First-principles data

orthorhombic NbO8V3 (Cmmm), neutral v_V center (site 1 of 2), 24-atom cell by DFT-PBEsol -> mean outward shift of the defect site's first shell of neighbours 0.151 Å, largest shift of a host atom 0.217 Å
calcite-type BFeO3, Mg_Fe center, 1 in 8 by DFT-PBE -> lattice constant a 4.655 Å, lattice constant c 14.67 Å, mean distance from the doped site to its 6 nearest neighbours 2.125 Å, change in volume per atom -0.034 %